Computed values

r²SCAN+rVV10 predicts that MgCp2 adsorbed on hydroxylated anatase TiO2(001), with 4.7 terminal OH per nm² (coverage 0.78 per nm², intact) (remark: partly dissociated, with a bond stretched by over 18%; the real surface's reconstruction is left out) has a shortest bond from adsorbate C to surface Ti of 2.36 Å, a shortest bond from adsorbate Mg to surface O of 1.96 Å, a largest change in Mg-C bond length on adsorption of 1.293 Å and a largest change in C-C bond length on adsorption of 0.042 Å.
rev-vdW-DF2 predicts that CH3NC adsorbed on Si/Ti-terminated C54-TiSi2(131) (axes a < b < c) has a shortest bond from adsorbate C to surface Ti of 2.00 Å, a shortest bond from adsorbate C to surface Si of 2.05 Å, a shortest bond from adsorbate N to surface Ti of 2.00 Å, a longest C-N bond length within the adsorbate of 1.45 Å and a longest C-H bond length within the adsorbate of 1.11 Å.
r²SCAN+rVV10 gives a trimethylgallium molecule adsorbed on the bare (100) surface of TiN (0.86 intact molecules per nm²) a shortest bond from adsorbate C to surface Ti of 2.67 Å, a shortest bond from adsorbate Ga to surface N of 2.07 Å and a largest change in Ga-C bond length on adsorption of 0.062 Å.